{"formula": "(111)-oriented rock-salt scandium monoantimonide surface", "case": "outermost layer a half layer of Sb, subsurface Sc", "xc": "r²SCAN+rVV10", "tensile surface stress τ averaged over in-plane directions [N/m]": 0.0}
{"formula": "(111)-oriented Heusler LuNi2Sn surface", "case": "outermost layer a half layer of Lu, subsurface Ni", "xc": "r2SCAN", "tensile surface stress τ averaged over in-plane directions [N/m]": 4.7}
{"formula": "(110)-oriented TaRuRhZn surface", "sg": "F-43m", "case": "outermost layer TaRuRhZn, subsurface TaRuRhZn", "xc": "r2SCAN", "tensile surface stress τ averaged over in-plane directions [N/m]": 3.5}
{"formula": "(20-1)-oriented Zn2HfO4 surface", "sg": "C2/m", "case": "outermost layer O, subsurface Zn", "xc": "r2SCAN", "tensile surface stress τ averaged over in-plane directions [N/m]": -1.0}
{"formula": "(001)-oriented HfCoP surface", "sg": "Pnma", "case": "outermost layer Co, subsurface P", "xc": "r2SCAN", "tensile surface stress τ averaged over in-plane directions [N/m]": 1.6}
{"formula": "(001)-oriented Mn2CoSn3 surface", "sg": "Cmmm", "case": "outermost layer a half layer of Sn, subsurface Mn2CoSn", "xc": "r2SCAN", "tensile surface stress τ averaged over in-plane directions [N/m]": 1.9}
{"formula": "NdAuSb", "sg": "P63/mmc", "case": "(10-10) surface, ending in AuSb over 2 Nd", "xc": "r2SCAN", "tensile surface stress τ averaged over in-plane directions [N/m]": 1.1}
{"formula": "(010)-oriented Ba2P7Cl surface", "sg": "P21/m", "case": "outermost layer a half layer of P, subsurface P, Ba2P3Cl, P, 2 P and P", "xc": "r²SCAN+rVV10", "tensile surface stress τ averaged over in-plane directions [N/m]": -0.1}
{"formula": "YPtAs", "sg": "P63/mmc", "case": "(10-14) surface, ending in PtAs over PtAs and 4 Y", "xc": "r2SCAN", "tensile surface stress τ averaged over in-plane directions [N/m]": 0.8}
{"formula": "(10-11)-oriented Zr5Al3C surface", "sg": "P63/mcm", "case": "outermost layer a half layer of ZrAl, subsurface ZrAl and Zr", "xc": "r2SCAN", "tensile surface stress τ averaged over in-plane directions [N/m]": 1.0}
{"formula": "(100)-oriented WMo2Al surface", "sg": "Ama2", "case": "outermost layer a half layer of Mo, subsurface WMoAl", "xc": "r2SCAN", "tensile surface stress τ averaged over in-plane directions [N/m]": 2.2}
{"formula": "(100)-oriented Sc5Rh surface", "sg": "C2/m", "case": "outermost layer Sc, subsurface Sc and ScRh", "xc": "r2SCAN", "tensile surface stress τ averaged over in-plane directions [N/m]": 1.5}
{"formula": "Mg2WO5", "sg": "Cmcm", "case": "(100) surface, ending in Mg2WO5 over Mg2WO5", "xc": "r2SCAN", "tensile surface stress τ averaged over in-plane directions [N/m]": -0.2}
{"formula": "Sc4In3Al", "sg": "P4/mmm", "case": "(104) surface, ending in Sc4In3Al over Sc4In3Al", "xc": "r2SCAN", "tensile surface stress τ averaged over in-plane directions [N/m]": 1.3}
{"formula": "(1110)-oriented Mg5TeSe4 surface", "sg": "I-4m2", "case": "outermost layer Mg5TeSe4, subsurface Mg5TeSe4", "xc": "r²SCAN+rVV10", "tensile surface stress τ averaged over in-plane directions [N/m]": 0.1}
{"formula": "(100)-oriented TaNiB2 surface", "sg": "Pnma", "case": "outermost layer a half layer of Ni, subsurface Ta", "xc": "r2SCAN", "tensile surface stress τ averaged over in-plane directions [N/m]": 3.2}